Simulation summary

Crystal  Symmetry  Theory  Remark  ΔE_mix vs. I4/mmm Rb₂In₃ and I4/mmm Rb₂Al₃ [meV per atom]
Rb4AlIn5  I4mm  HSE06  doubtful: the cell and its end members may not have kept one structure  29.44
orthorhombic ordered Rb₂Al₂.₅In₀.₅  Imm2, no. 44  PBEsol  doubtful: the cell and its end members may not have kept one structure  11.58